First-principles data

Task: estimate the r2SCAN+rVV10 result for the reaction Ta-O + H2O → Ta-OH + H-O of one molecule with one Ta-O bond in non-crystalline Ta2O5 (TS, one representative scissile bond (originally 2.07 Å), attacked Ta centre bound to 6 O, leaving-group O bound to 3 Ta at 106° and 106° to the scissile bond) (remark: a learned potential made the glass; other bonds change too; the attacked bond doesn't fully break).
Answer: imaginary wavenumber with the rest of the glass held still 297 cm-1, distance from the attacked Ta to the leaving O 2.24 Å, distance from the attacked Ta to the molecule's O 2.45 Å, distance from the molecule's O to the transferred H 1.32 Å and distance from the leaving O to the transferred H 1.12 Å

Task: estimate the r2SCAN+rVV10 result for adsorbed CF4 on hydroxylated alpha-Al2O3(0001), 15.3 bridging OH/nm² (adsorbed as the whole molecule, 0.73 per square nanometre).
Answer: net Bader charge on the adsorbate -0.02 e and vacuum level shift on adsorption 0.01 eV

Task: estimate the LDA result for Zn and Zr co-doped wurtzite GaN (16.7% and 16.7% of cation sites, respectively) ((0001) film, +2% biaxial strain, one Ga32Zn8Zr8N48 SQS, single-domain) (remark: the same calculation in r2SCAN+rVV10 missed its lab check).
Answer: piezoelectric constant d33,f of a clamped film (along its normal) 10.41 pm/V

Task: estimate the r2SCAN ΔSCF on r2SCAN+rVV10 geometries result for a C atom (bonded to 3 H and C; 2.4 Å above the adsorbate-free surface's top heavy atom) of intact adsorbed C2H6 on Ir(111)-(2×2) with 0.25 ML of O in fcc sites (adsorption density 0.98 nm⁻²) (remark: not checked against measurements).
Answer: core-level C 1s binding-energy shift (relative to C bonded to 3 H and C in gaseous C2H6, after adding the adsorbate-free surface's work function) -1.14 eV, initial-state part of the C 1s shift (relative to C bonded to 3 H and C in gaseous C2H6, after adding the adsorbate-free surface's work function) 0.83 eV and final-state (screening) part of the C 1s shift (relative to C bonded to 3 H and C in gaseous C2H6, after adding the adsorbate-free surface's work function) -1.97 eV